DFT results

## NiCoAl (space group F-43m), (110) slab, 5.8 Å thick layer
MEAM (force field) results
surface energy: 1.20 J/m2

## Rh<sub>3</sub>Te<sub>2</sub> (space group Cmcm), (100) slab, 5.5 Å thick layer
PBE results
calculated band gap: 0.00 eV

## RuTeSe (space group Pmn2<sub>1</sub>), (010) slab, 12.3 Å thick layer
PBEsol results
work function: 4.68 eV

## Y<sub>2</sub>ScInN<sub>4</sub> (space group Cm), Y-site Ba (site 2 of 2), 25% Ba-doped
HSEsol results
calculated widest gap near the Fermi level: 1.176 eV
calculated gap between filled and empty levels: 0.494 eV
net spin moment of the cell: 1 μB
largest spin moment on one atom: 0.435 μB

## Cd4TeSe3 (space group P-43m)
LDA results
highest zone-centre vibration of the computed cell: 185.9 cm⁻¹
energy of mixing from CdSe and CdTe in the F-43m structure: 11.07 meV/atom

## Si<sub>3</sub>C<sub>2</sub>Ge (space group Imm2)
PET-OMAD-S (machine-learned potential) results
remark: without LO-TO splitting
highest zone-center phonon frequency: 753 cm-1

## H2ZnO2 (space group P-3m1)
PBE+D3(BJ) results
elastic constant C44: 25.88 GPa
Poisson's ratio (Hill average): 0.263

## PtCuAl<sub>3</sub> (space group P3m1), neutral N at an interstitial site, 30-site supercell
PBEsol results
density of states within about 0.4 eV of the Fermi level: 0.207 states/eV per atom

## Hf<sub>2</sub>TiCN<sub>2</sub> (space group P-3m1), neutral Ti monovacancy, 24-site supercell
PBEsol results
density of states within about 0.4 eV of the Fermi level: 0.205 states/eV per atom

## SnSiO<sub>4</sub> (space group P-42<sub>1</sub>m), (100) slab, 8.9 Å thick layer
LDA results
electron affinity: 6.07 eV

## MnP-type nickel monosilicide (space group Pnma), (110) slab, 5.6 Å thick layer
vdW-DF2 results
work function: 4.72 eV
measured: NiSi (Pnma): work function = 4.82 eV

## Cu2GaAlO4 (space group P-3m1), (11-20) surface, 5.9 Å film
PBEsol results
remark: doubtful: it includes the strain energy of another functional's geometry
surface energy: 1.46 J/m2

## HfSnO<sub>4</sub> (space group Cmmm)
HSE06@PBE results
calculated widest gap near the Fermi level: 4.179 eV
calculated gap between filled and empty levels: 4.179 eV

## GeSi<sub>2</sub> (space group P3m1), neutral Si monovacancy (next to 1 Ge and 3 Si), 24-site supercell
RPBE results
calculated gap between filled and empty levels: 0.000 eV

## AuIn<sub>2</sub> (space group Fm-3m), (110) slab, 9.2 Å thick layer
PBEsol results
work function: 4.36 eV

## TaNbC<sub>2</sub> (space group C2/m), (100) slab, 11.1 Å thick layer
PBEsol results
work function: 3.70 eV

## SiGeO<sub>4</sub> (space group P6<sub>3</sub>mc)
LDA results
volume: 18.9 Å³/atom

## Zn3S2Se (space group Imm2), (100) surface, 3.8 Å film
LDA results
mean distance to the nearest neighbour: 2.234 Å
distance between the film's outermost nuclei: 2.555 Å
shortest distance between two atoms: 2.209 Å

## WMoO<sub>6</sub> (space group P4mm), neutral O monovacancy (next to 1 W), 32-site supercell
BLYP results
calculated widest gap near the Fermi level: 0.472 eV
calculated gap between filled and empty levels: 0.000 eV

## Sc<sub>3</sub>InN<sub>4</sub> (space group R-3m), neutral In monovacancy, 32-atom host supercell, chemical potentials taken from the elemental phases
PBE results
remark: doubtful: it includes the strain energy of another functional's geometry
formation energy: 4.25 eV

## ScHf<sub>3</sub> (space group P6<sub>3</sub>/mmc)
PBEsol results
density of states within about 0.2 eV of the Fermi level: 0.740 states/eV per atom

## zinc-blende tin monocarbide, (110) slab, slab thickness 5.3 Å, H-passivated
WC results
calculated smallest direct gap: 2.625 eV

## InBP<sub>2</sub> (space group R3m), neutral P monovacancy (4-fold site), 28-atom host supercell, chemical potentials taken from the elemental phases
PBEsol results
formation energy: -0.45 eV

## HfZrSnSe<sub>6</sub>, neutral Hf monovacancy in a sheet, 36-site supercell
PBE results
work function: 5.99 eV